Calculated properties

Within r2SCAN+rVV10, the band of the Si-H stretch of SiH2 bonded to two Si (the lower in wavenumber of 2 such; one mode per cell) at the reacting site before the step H* + H* → H2(g) (with both atoms from the first of two neighbouring top atoms that aren't dimerised (SiH-H and GeH-H); each site atom also has an outer H) on H-covered Si(001)-2×1 (2.4 nm² cell) (remark: not checked against measurements; this method's intensities are noisy on Si and Ge, and weak ones by twofold or more) is found to have a surface-normal component of the infrared intensity per cell of 4.8 km/mol. Within rev-vdW-DF2, the band of the bend of OH bonded to two Hf (the lower in wavenumber of 2 such; one mode per cell) at the reacting site after the step OH* + aniline → NHPh* + H2O on hydroxylated monoclinic HfO2(-111), with 2.3 terminal OH and 2.3 bridging OH per nm² (1.3 nm² cell) (remark: not checked against measurements; the product may have lower forms) is found to have a surface-normal component of the infrared intensity per cell of 18 km/mol. The band of the O-H stretch of hydrogen-bonded OH bonded to two Al (the highest in wavenumber of 3 such; one mode per cell) at the reacting site after the step O-H* + MoF6 → O-MoF5* + HF on hydroxylated α-Al₂O₃(0001) surface with 15.3 bridging OH groups per nm² (supercell cross-section 1.4 nm²) was studied in rev-vdW-DF2 (remark: not checked against measurements; the product may have lower forms), where its surface-normal component of the infrared intensity per cell equals 71 km/mol. Within rev-vdW-DF2, the band of the symmetric C-H stretch of CH3 bonded to Si (3 modes per cell) at the reacting site after the step O-H* + SiMe3(NMe2) → O-SiMe3* + HNMe2 on dried amorphous SiO₂ with strained, exposed Si sites and 1.4 free OH/nm² (supercell cross-section 1.5 nm²) (remark: not checked against measurements; one small patch, and a learned potential made the glass; the product may have lower forms) is found to have a surface-normal component of the infrared intensity per cell of 5.3 km/mol. Within r2SCAN+rVV10, the band of the antisymmetric Al-N stretch of NH bonded to three Al (mixed with the skeletal bend at NH bonded to three Al; one mode per cell) at the reacting site after the step N-H* + Hf(NEtMe)4 → N-Hf(NEtMe)3* + HNEtMe on (10-10) surface of AlN with one NH₂ group bonded to each outermost aluminum and one hydrogen atom to each outermost nitrogen (supercell cross-section 0.9 nm²) (remark: not checked against measurements; noisy force constants; the product may have lower forms) is found to have a surface-normal component of the infrared intensity per cell of 5.1 km/mol. The band of the N-H stretch of weakly hydrogen-bonded NH bonded to two Si (one mode per cell) at the reacting site after the step N-H* + SiH2I2 → N-SiH2I* + HI on (0001)-oriented β-Si₃N₄ with 6.0 NH₂ and 6.0 NH surface species per nm² (supercell cross-section 1.5 nm²) was studied in GGA-PBEsol (remark: not checked against measurements; the product may have lower forms), where its surface-normal component of the infrared intensity per cell equals 21 km/mol. The band of the antisymmetric Si-Cl stretch of Cl bonded to Si (one mode per cell) at the reacting site after the step SiH2Cl2(g) → SiHCl2* + H* (at the two atoms of one dimer (bare Si and bare Si)) on clean Si0.25Ge0.75(001)-2×1 (supercell cross-section 2.5 nm²) was studied in GGA-PBEsol (remark: not checked against measurements; the product may have lower forms), where its surface-normal component of the infrared intensity per cell equals 0.4 km/mol. Within rev-vdW-DF2, the band of the scissor of SiH2 bonded to Ge and Si (one mode per cell) at the reacting site after the step Si2H6(g) → Si2H5* + H* (at two bonded surface atoms (bare Ge and bare Ge)) on H/Ge(110) (H-capped everywhere but the reacting site) (supercell cross-section 1.4 nm²) (remark: not checked against measurements; the product may have lower forms) is found to have a surface-normal component of the infrared intensity per cell of 7.6 km/mol.